First-principles data

Formula  Space group  Functional  Result
monoclinic K3Sc2AlSe6  C2/m  r2SCAN+rVV10  energy above hull 64 meV/atom; cohesive energy 4.24 eV/atom; density 3.91 g/cm³
triclinic Ag2SiTeS4  P1  HSE  calculated least direct gap 1.99 eV; calculated band gap with spin-orbit coupling 1.82 eV; calculated least direct gap with spin-orbit coupling 1.99 eV